| Crystal | Space group | Case | Theory | Sb isomer shift relative to InSb [mm/s] | Sb quadrupole coupling constant [mm/s] | EFG tensor eigenvalue Vzz for Sb [×10²¹ V/m²] | Asymmetry parameter of the electric field gradient at Sb |
|---|---|---|---|---|---|---|---|
| Rb2PbSbH | P21/m | 121Sb Mössbauer spectroscopy | r2SCAN+rVV10 | -0.24 | 8.64 | -19.7 | 0.32 |